DFT results

Formula; Case; Method; Remark; Result
the reaction NH3* → NH2* + H* on Mo(110) precovered with 8.9 Cl per nm²; 1.12 nm² cell; RPBE//rev-vdW-DF2; the barrier may be too high, as the path starts above the reactants' lowest state; "apparent activation barrier, referenced to the gas-phase reactant 1.81 eV; TS energy shift, covered minus clean surface, gas-referenced 1.55 eV"
reaction Ru(cod)(CO)3* → Ru(cod)(CO)2* + CO* on Ru(0001); cod: 1,5-cyclooctadiene; rev-vdW-DF2; "this method missed its lab check; the saddle is mainly another motion than the bond's breaking"; apparent activation barrier, referenced to the gas-phase reactant -4.05 eV